## ordered Ga0.75Al0.25P (P-43m), Rh_Al, an ordered alloy
HSE results
remark: less sure for a partly filled d or f shell; a lower state may be missing; a charge may not be stable
trap level Et − Ev (+1/0): 0.87 eV
trap depth Ec − Et (+1/0): 1.42 eV
trap level Et − Ev (0/-1): 0.88 eV
trap depth Ec − Et (0/-1): 1.41 eV

## beta-Ga2O3 (C2/m), Ge on Ga's site next to N on O's site, in its lowest form at each charge
r²SCAN results
remark: its two charges lie on unlike sites or axes; not checked against measurements
trap level Et − Ev (+1/0): 1.02 eV
pressure dependence of the (+1/0) level above EV, d(ET − EV)/dP: 2 meV/GPa
pressure derivative of the (+1/0) level depth below the conduction-band minimum: 43 meV/GPa

## ordered Mg0.25Zn0.75Se (P-43m), Hf_Mg, an ordered alloy
DD-RSH-CAM results
remark: spin-orbit coupling matters here, and is left out; less sure for a partly filled d or f shell
trap level Et − Ev (+2/+1): 2.21 eV
trap depth Ec − Et (+2/+1): 1.16 eV
trap level Et − Ev (+1/0): 3.20 eV
trap depth Ec − Et (+1/0): 0.17 eV

## isolated Ni adatom on free-standing single-layer antimonene (β phase)
r²SCAN+rVV10 results
remark: depends on the cell's size; such values missed their lab check
trap level Et − Ev (+1/0): -0.13 eV
trap depth Ec − Et (+1/0): 1.63 eV
(+1/0) transition level referenced to vacuum: -5.20 eV

## ordered AlSb0.125As0.875 (F-43m), Ir_Al, an ordered alloy, on the 16e site with 3 As + 1 Sb neighbours at a mean 2.49 Å
G₀W₀@r²SCAN + r²SCAN relaxation energies results
remark: spin-orbit coupling matters here, and is left out; less sure for a partly filled d or f shell; a charge may not be stable; not converged with the cell's size; not checked against measurements
trap level Et − Ev (+2/+1): 0.31 eV

## sinoite (N2OSi2), V_Si, in its lowest form at each charge
r²SCAN results
remark: a doubtful state; not checked against measurements
trap level Et − Ev (+1/0): 0.61 eV
pressure dependence of the (+1/0) level above EV, d(ET − EV)/dP: 7 meV/GPa
pressure derivative of the (+1/0) level depth below the conduction-band minimum: 60 meV/GPa

## tetragonal perovskite BaO3Ti, Mn_Ti
DD-RSH-CAM results
remark: the perfect host is probably unstable at 0 K; less sure for a partly filled d or f shell; a charge may not be stable; this method missed its lab check
trap level Et − Ev (+1/0): 0.98 eV
trap depth Ec − Et (+1/0): 3.34 eV
trap level Et − Ev (0/-1): 1.21 eV
trap depth Ec − Et (0/-1): 3.10 eV

## zincblende CdTe, Pb_Cd
G₀W₀@r²SCAN + r²SCAN+rVV10 relaxation energies results
remark: spin-orbit coupling matters here, and is left out; not converged with the cell's size; not checked against measurements
trap level Et − Ev (+1/0): 0.61 eV

## zincblende InP (F-43m), P_In-Cd_In associate, in its lowest form at each charge
r²SCAN results
remark: one charge would lose its carrier to a band
trap level Et − Ev (0/-1): 1.06 eV
pressure dependence of the (0/-1) level above EV, d(ET − EV)/dP: -5 meV/GPa
pressure derivative of the (0/-1) level depth below the conduction-band minimum: 90 meV/GPa

## cubic O3Y2, vanadium substitutional on yttrium, on the Y site with 6 O neighbours at a mean 2.28 Å, net spin 2 μB at charge 0 and 3 μB at charge -1
HISS results
remark: this method missed its lab check
trap level Et − Ev (0/-1): 4.53 eV
trap depth Ec − Et (0/-1): 1.89 eV

## theta-Al2O3 (C2/m), N on O's site next to interstitial H, in its lowest form at each charge
r²SCAN results
remark: the pair may not be bound; its two charges lie on unlike sites or axes; not checked against measurements
trap level Et − Ev (0/-2): 4.94 eV
pressure dependence of the (0/-2) level above EV, d(ET − EV)/dP: 20 meV/GPa
pressure derivative of the (0/-2) level depth below the conduction-band minimum: 25 meV/GPa

## HfO2 (Pca21), Sr on Hf's site, net spin 1 μB at charge -1 and 0 μB at charge -2
HSE results
remark: one charge is never the lowest (negative U)
trap level Et − Ev (-1/-2): 1.09 eV
trap depth Ec − Et (-1/-2): 5.00 eV

## zincblende TeZn, V_Te, net spin 0 μB at charge +2 and 1 μB at charge +1
HISS results
remark: one charge is never the lowest (negative U); this method missed its lab check
trap level Et − Ev (+2/+1): 1.79 eV
trap depth Ec − Et (+2/+1): 0.84 eV

## cubic SZn, V_S, net spin 0 μB at charge +2 and 1 μB at charge +1
HISS results
remark: one charge is never the lowest (negative U); this method missed its lab check
trap level Et − Ev (+2/+1): 2.43 eV
trap depth Ec − Et (+2/+1): 1.49 eV

## ordered Ga0.5Al0.5Sb (P-4m2), Mg_Ga, an ordered alloy
HSE06 + a hydrogenic model with r²SCAN's band mass results
remark: spin-orbit coupling matters here, and is left out; not checked against measurements
trap level Et − Ev (0/-1): 0.02 eV
trap depth Ec − Et (0/-1): 1.07 eV

## YAG (Al5O12Y3), Pd_Y
r²SCAN with HSE06 band edges results
remark: less sure for a partly filled d or f shell; an unsure finite-size correction; the carriers may be the host's own; a charge may not be stable; the host's gap may be too narrow
trap level Et − Ev (-2/-3): 5.87 eV
trap depth Ec − Et (-2/-3): 0.38 eV

## Ge4Se3S (P-1), B on S's site, an ordered alloy
HSE results
remark: a charge may not be stable
trap level Et − Ev (+3/+1): 0.08 eV
trap depth Ec − Et (+3/+1): 1.39 eV

## ordered Hf0.5Zr0.5O2 (Pc), H_i-Mg_Hf associate, net spin 1 μB at charge 0 and 0 μB at charge -1, in a metastable form at charge 0
HSE results
remark: one charge is never the lowest (negative U); the host itself traps this carrier about as well
trap level Et − Ev (0/-1): 0.71 eV
trap depth Ec − Et (0/-1): 4.91 eV

## diamond cubic Si (Fd-3m), Ga on Si's site next to Sn on Si's site, net spin 1 μB at charge 0 and 0 μB at charge -1
HISS results
remark: the pair isn't bound at some charges; this method missed its lab check
trap level Et − Ev (0/-1): 0.32 eV
trap depth Ec − Et (0/-1): 1.10 eV

## 4H-CSi, F_C-C_Si associate, on the hexagonal site of Si and the quasi-cubic site of C, and after taking an electron on the hexagonal site of C and the hexagonal site of Si, net spin 1 μB at charge -2 and 0 μB at charge -3, in a metastable form at charge -3
DD-r²SCAN results
remark: one charge is never the lowest (negative U)
trap level Et − Ev (-2/-3): 3.30 eV
trap depth Ec − Et (-2/-3): 0.20 eV

## anatase (O2Ti), Sc_Ti, net spin 1 μB at charge 0 and 0 μB at charge -1
HSE results
remark: the same atoms are lower as another defect; the host itself traps this carrier about as well
trap level Et − Ev (0/-1): 0.79 eV
trap depth Ec − Et (0/-1): 2.89 eV

## AsGeSe (Pnna), Au_i
DD-RSH-CAM results
remark: a lower state may be missing; spin-orbit coupling matters here, and is left out; less sure for a partly filled d or f shell; this method missed its lab check
trap level Et − Ev (+1/-1): 2.00 eV
trap depth Ec − Et (+1/-1): 0.46 eV

## cubic In2O3, V_In-Ga_In associate, on the In site with 6 O neighbours at a mean 2.19 Å and the In site with 6 O neighbours at a mean 2.19 Å, net spin 2 μB at charge +1 and 1 μB at charge 0
DD-r²SCAN results
remark: the same atoms are lower as another defect
trap level Et − Ev (+1/0): 1.41 eV
trap depth Ec − Et (+1/0): 2.11 eV

## Al2MgO4 spinel, Ir_Mg
DD-RSH-CAM results
remark: spin-orbit coupling matters here, and is left out; less sure for a partly filled d or f shell; the host's gap may be too wide
trap level Et − Ev (0/-2): 7.27 eV
trap depth Ec − Et (0/-2): 1.96 eV
trap level Et − Ev (-2/-3): 8.02 eV
trap depth Ec − Et (-2/-3): 1.21 eV